{"formula": "Sn2LaBaGe2", "sg": "P-3m1", "xc": "HSE06", "mean density of states in a window of roughly ±0.2 eV centred on E_F [states/eV per atom]": 0.389}
{"formula": "NbCr2C2", "sg": "R-3m", "case": "+0.75% uniaxial strain along [1-100]", "xc": "r²SCAN", "mean density of states in a window of roughly ±0.2 eV centred on E_F [states/eV per atom]": 0.909, "ΔE vs. the undeformed cell [meV/atom]": 0.706, "uniaxial stress σ (positive in tension) [GPa]": 2.788}
{"formula": "Ga2ZrSi", "sg": "P4/mmm", "case": "on the lattice of ZrGa2Al", "xc": "MS-B86bl", "mean density of states in a window of roughly ±0.2 eV centred on E_F [states/eV per atom]": 0.486}
{"formula": "Ti4WIn3", "sg": "P4/mmm", "xc": "PBEsol", "mean density of states in a window of roughly ±0.2 eV centred on E_F [states/eV per atom]": 0.815, "G_VRH [GPa]": 52.94, "Hill Young's modulus E_H [GPa]": 138.4, "stiffness matrix element C11 [GPa]": 183.8, "stiffness matrix element C12 [GPa]": 97.18, "stiffness matrix element C13 [GPa]": 100.5}
{"formula": "Nb3W4", "sg": "I4/mmm", "xc": "mBEEF", "mean density of states in a window of roughly ±0.2 eV centred on E_F [states/eV per atom]": 0.461}
{"formula": "PbTaP", "sg": "P4/nmm", "xc": "SG4", "mean density of states in a window of roughly ±0.2 eV centred on E_F [states/eV per atom]": 0.444}
{"formula": "Ta2Ir", "sg": "I4/mcm", "xc": "LDA", "mean density of states in a window of roughly ±0.2 eV centred on E_F [states/eV per atom]": 0.791}
{"formula": "copper germanium telluride", "sg": "Imm2", "case": "+2% biaxial strain in the (010) plane", "xc": "PBEsol", "mean density of states in a window of roughly ±0.2 eV centred on E_F [states/eV per atom]": 0.211, "ΔE vs. the undeformed cell [meV/atom]": 6.792, "avg. in-plane stress (+ = tension) [GPa]": 2.010}
{"formula": "AlCu", "sg": "P2/m", "xc": "LDA (VWN)", "mean density of states in a window of roughly ±0.2 eV centred on E_F [states/eV per atom]": 0.327}
{"formula": "VWS3Te", "sg": "P3m1", "xc": "r²SCAN+D3(BJ)", "mean density of states in a window of roughly ±0.2 eV centred on E_F [states/eV per atom]": 0.244, "spin polarization near the Fermi level [%]": -12.30, "maximum atom-resolved spin moment [μB]": 1.107}
{"formula": "SnInPd6", "sg": "Fm-3m", "xc": "HSE06", "mean density of states in a window of roughly ±0.2 eV centred on E_F [states/eV per atom]": 0.365}
{"formula": "PtPd5", "sg": "P-6m2", "case": "on the lattice of PtAg5", "xc": "r²SCAN", "mean density of states in a window of roughly ±0.2 eV centred on E_F [states/eV per atom]": 2.507, "Drude ħω_p (rms average over x, y and z) [eV]": 5.491, "in-plane Drude plasma frequency [eV]": 5.881, "ħω_p,c [eV]": 4.612, "ρ × λ (directional average) [10⁻¹⁶ Ω m²]": 5.300, "ab-plane ρ × λ [10⁻¹⁶ Ω m²]": 4.371}